crystal; symmetry; method; remark; energy of mixing from Zr2Ni2Ag and Zr2Ni2Li in the P4/mbm structure [meV/atom]
tetragonal Zr4Ni4LiAg; P4/m; HSE; doubtful: it includes the strain energy of another functional's geometry; -5.588